DFT results

V_Al on the Al/Hf-terminated (111) surface of CrB-type HfAl, ideal cut, lowest-energy termination by RPBE (remark: not checked against measurements) → effective formation energy E_f,eff at T = 300 °C, referenced to the stoichiometric bulk 0.85 eV
TiSi2 in Fddd, native Si interstitial, with a the shortest axis and c the longest by RPBE (remark: not checked against measurements) → effective energy of formation of the defect at 300 °C, stoichiometric crystal 2.32 eV
NiSi in Pnma, interstitial Ni by DFT-r2SCAN (remark: not checked against measurements) → effective energy of formation of the defect at 300 °C, stoichiometric crystal 1.34 eV
Ni adatom on Si-terminated fluorite NiSi2(311), ideal cut, lowest-energy termination by DFT-r2SCAN (remark: not checked against measurements; its lowest form is Ni on Si's site plus Si adatom; which defect holds an off-stoichiometry is unsure; a lower form of the defect may exist; this ideal face wouldn't be stable in equilibrium) → effective formation energy E_f,eff at T = 300 °C, referenced to the stoichiometric bulk 0.90 eV